r2SCAN predicts that ErCoSi (space group Pnma) (remark: 4f levels left out) has a theoretical band gap of 0.0 eV. r2SCAN predicts that the (3-1-21) surface of Ir3O8 (space group R-3) (slab: large) has an adsorption energy of H2O by r2SCAN of -0.77 eV, an adsorption energy of NH3 by r2SCAN of -1.49 eV and an adsorption energy of H2O less that of NH3 by r2SCAN of 0.72 eV. r2SCAN gives Nb2Si (space group Fddd) a density of 7.26 g/cm³, an energy above competing phases of 29 meV/atom, a cohesive energy of 6.47 eV/atom and a states at Fermi level of 0.66 per eV per atom. learned potential, on a structure that it relaxed and DFT didn't predicts that the (001) surface of tetragonal Mn2B (space group I4/mcm) (slab: large) has an adsorption energy of H by a learned potential, on a structure that it relaxed and DFT didn't of -0.82 eV, an adsorption energy of Cl by a learned potential, on a structure that it relaxed and DFT didn't of -2.11 eV and an adsorption energy of H less that of Cl by a learned potential, on a structure that it relaxed and DFT didn't of 1.28 eV.